Calculated properties

Q: What does HISS give for interstitial O in a-InGaZnO4 cooled at a rate of 270 K ps⁻¹ (at a site where it rests at charge 0 as a peroxide ion, with O bonded to Zn at 2.02 Å, Ga at 2.06 Å, and O bonded to Ga at 1.98 Å, Zn at 2.03 Å) (remark: a learned potential made the glass; not checked against measurements, and a related check on crystals missed; a single hole may be bound too weakly; one site in one model; includes a lasting rearrangement of the glass)?
A: The effective Hubbard correlation energy U of the defect is -0.27 eV.

Q: What does HSE06 give for a Si vacancy near the interface of SiO2 on the polar faces of 4H-SiC (model 4) (3.8 Å into the 4H-SiC from interface 2, the C face, (000-1), of 4H-SiC against SiO2, at a site bonded to 4 C) (remark: one site in one model; the defect moves or rebonds away from this site; this method missed its lab check)?
A: The effective correlation energy U (negative for negative-U behavior), charge state +1 is 0.74 eV, the effective correlation energy U (negative for negative-U behavior), charge state 0 is 0.07 eV and the effective correlation energy U (negative for negative-U behavior), charge state -1 is 0.27 eV.